Calculated properties

compound; case; functional; remark; result
the aqueous oxidation of the Ge-Si bond of Ge(OH)3-SiH3 (a cluster model of SiGe) by ClO⁻; 3 further explicit waters, etchant at 1 mol/L, multistep oxidation; ωB97M-V/C-PCM//B3LYP-D4; "this method missed its lab check; the change with temperature is unreliable; only the oxidant's O transfer was searched, and its Cl transfer may be much faster; ωB97M-V's barriers for Ge and SiGe are far above those from measured etch rates"; lg(k/s⁻¹) per bond from Eyring theory at 80 °C and c(etchant) = 1 mol/L 7.9
low-density a-InGaZnO4 model with ρ = 5.53 g·cm⁻³; "Zn atom (bonded to 4 O; 3.98 Å from the defect) (the lower in coupling of 2 such) at an O vacancy holding one H (charge -1; as H on metal; the missing O was bonded to 1 Ga and 2 Zn; nearest metals Zn at 1.2 Å, Zn at 1.8 Å, Ga at 1.9 Å, Zn at 3.3 Å and Ga at 3.8 Å)"; DFT (r2SCAN); "such values missed their lab check; a learned potential made the glass; it may ionize in a larger cell; metals trap two of the electrons, and in HSE06 such forms are almost never as stable as charge +1"; "zinc-67 quadrupolar coupling C_Q -21.2 MHz; η_Q 0.13"
an extra Y atom in amorphous MoN; relaxed from the largest voids, mean over sites; DFT (r2SCAN); a learned potential made the glass; "atoms-in-molecules (AIM) charge on Y at the saddle of the easiest diffusion jump 1.91 e; V_Bader(Y) at the lowest-barrier saddle point 12.8 Å³; μ(Y) at the saddle point, lowest-barrier hop 0 μB; distance from Y to its nearest atom at the easiest hop's saddle 2.19 Å"
hydroxylated (101) face of α-cristobalite SiO2 with 4.9 OH nm⁻² present as single silanols; "band of the rock of CH3 bonded to Si (the highest in wavenumber of 3 such; 3 modes per cell) at the reacting site before the step O-SiMe3* + AlMe2(OiPr) → O-AlMe(OiPr)* + SiMe4 (earlier: SiMe3(NMe2) binds at O-H and loses NMe2 as HNMe2), in-plane cell area of 1.6 nm²"; rev-vdW-DF2; such values missed their lab check in r2SCAN+rVV10; harmonic band position averaged over modes with intensities as weights 840 cm^-1
hydroxylated α-Al2O3(0001), with 15.3 bridging OH per nm²; "band of the torsion of OH bonded to Mo (mixed with the bend of OH bonded to two Al; antisymmetric Al-O stretch of OH bonded to two Al; one mode per cell) at the reacting site after the step O-MoF5* + H2O → O-MoF4(OH)* + HF (earlier: MoF6 binds at O-H and loses F as HF), 1.4 nm² cell"; rev-vdW-DF2; "such values missed their lab check in r2SCAN+rVV10; the product may have lower forms; less sure, as it couples to atoms that were held"; wave number (harmonic) 534 cm^-1
CH3C(CH)N* on Al/Cu-terminated θ-CuAl2(101); -; rev-vdW-DF2; "this method missed its lab check; the surface itself rearranges"; formation energy relative to CH4(g), NH3(g) and H2(g) 2.57 eV
HfO2-covered Si(001); "Hf atom (bonded to 6 O at 2.00 to 2.31 Å and 1 F at 2.66 Å; bonded to the added F; 3.1 Å into the amorphous HfO2 from the interface) at an O vacancy with added F (charge +1; 0.5 Å into the amorphous HfO2 from the interface) in a stack"; PBEsol ΔSCF on HSE06 geometries; "atoms' shifts narrowly missed their lab check; one small model of the interface; a final state kept from drawing electrons into an empty level; the frozen core made Hf's shifts 21% too large in test molecules"; "Hf 4f chemical shift from the average binding energy in the bulk-like region of the amorphous HfO2 in the absence of the defect 0.08 eV; initial-state term of the Hf 4f XPS chemical shift, measured from the mean peak position within the amorphous HfO2 layer of the model without the defect 0.10 eV; screening contribution to the Hf 4f binding-energy shift with respect to the average inside the a-HfO2 without the defect -0.02 eV"
the aqueous cleavage of the Si-O bond of Si(CH3)2(OH)-OSiH3 (a cluster model of a low-k organosilicate) by OH⁻ with N(CH3)4⁺; 3 further explicit waters, etchant at 1 mol/L, its parts already together, associative path; r2SCAN-D4/SMD//B3LYP-D4; this method missed its lab check; "largest free energy barrier at 25 °C measured from the reactants or any preceding minimum 64.4 kJ mol⁻¹; log10 of the pseudo-first-order Eyring rate constant per bond in s⁻¹ at 25 °C and 1 mol/L preassociated etchant 1.5"
polar orthorhombic (Pca21) ZrO2 with Zn on 3.12% of the cation sites and compensating vacancies on 1.56% of the O sites; 0% biaxially strained (001) film, disorder represented by a single Zr31ZnO63 SQS, concerted polarization flip along the tetragonal pathway; DFT-PBEsol; "the same calculation in r2SCAN+rVV10 missed its lab check; real films switch at far lower fields"; "E_c,int from the path's maximum slope, forward direction 8.2 MV/cm; intrinsic E_c from the steepest slope of the path (backward) 6.7 MV/cm"
hexafluorobutadiene adsorbed on Si0.5Ge0.5(100), with OH on each dimer's Si and H on its Ge, on alternate sides of the row; coverage 0.82 per nm², reacted: 1 of its C on 1 Ge, 1 of its C on 1 Si, inserted into a surface bond, and in the surface 1 Ge-Si bond opened; RPBE-D3//r2SCAN+rVV10; "not checked against measurements; one random arrangement of the alloy; other products may be lower"; reactive adsorption energy relative to the gas-phase molecule (negative = exothermic) -0.82 eV
Si3Ge (P-4m2) doped with lead to 3.8×10²⁰ cm⁻³ (1.04% of the silicon sites); ordered alloy, periodic neutral dopants, 2Si+2Ge neighbor site, undoped r2SCAN lattice parameters, site sym. mm2, w/o SOC; LAK on r2SCAN geometries; not checked against measurements; calculated undoped host band gap 0.928 eV
amorphous Ga-Zn mixed oxide with a molar Ga-to-Zn ratio of 1:2; "Zn atom (bonded to 4 O; 3.68 Å from the defect) at an O vacancy (charge +2; the missing O was bonded to 1 Ga and 3 Zn; nearest metals Ga at 2.1 Å, Zn at 2.3 Å, Zn at 2.4 Å, Zn at 2.5 Å and Zn at 3.2 Å)"; DFT (r2SCAN); "such values missed their lab check; a learned potential made the glass"; "zinc-67 quadrupolar coupling C_Q 20.0 MHz; η_Q 0.83"